Q: What does r2SCAN+D3 give for C14 Laves phase Fe$_2$Nb?
A: The spin contribution to the Nb magnetic moment is 0.27 μB and the spin contribution to the Fe magnetic moment is 2.57 μB.

Task: estimate the RPBE result for Co$_3$Nb in P6$_3$mc.
Answer: spin contribution to the Nb magnetic moment 0.36 μB and spin contribution to the Co magnetic moment 1.53 μB

Q: What does BEEF-vdW give for Cr3Si-type AlNb$_3$?
A: The spin contribution to the Nb magnetic moment is 0.00 μB.

Q: What does PBE0 give for C15 NbCr2 in Fd-3m?
A: The spin contribution to the Nb magnetic moment is 0.00 μB and the spin contribution to the Cr magnetic moment is 0.00 μB.

Q: What does HSE06 give for FeNbSb in F$\bar{4}$3m?
A: The spin contribution to the Nb magnetic moment is 0.00 μB and the spin contribution to the Fe magnetic moment is 0.00 μB.

Task: estimate the HSE06+D3 result for A15 AuNb$_3$.
Answer: spin contribution to the Nb magnetic moment 0.24 μB

Q: What does HSEsol give for GaNb4S8 in F-43m?
A: The spin contribution to the Nb magnetic moment is 0.00 μB.

Task: estimate the revTPSS result for C15 Co$_2$Nb.
Answer: spin contribution to the Nb magnetic moment 0.04 μB and spin contribution to the Co magnetic moment 0.27 μB

Task: estimate the PBE0 result for C14 Mn$_2$Nb.
Answer: spin contribution to the Nb magnetic moment 0.50 μB and spin contribution to the Mn magnetic moment 4.00 μB